Calculated properties

With r²SCAN, we obtain for Li3AlGa2S3Se3(010) surface [Cm] (11.0 Å film) a calculated smallest valence-to-conduction band gap at the same k-point of 2.740 eV.
Calculations on α-HGaO2(010) surface [Pnma] (7.4 Å film) with GGA-PBEsol yield a calculated band gap E_g of 2.58 eV. In the lab, HGaO2 (α, Pnma) shows an optical gap of 5.27 eV (direct allowed transition, sol-gel dip-coated film on quartz, UV-VIS absorption).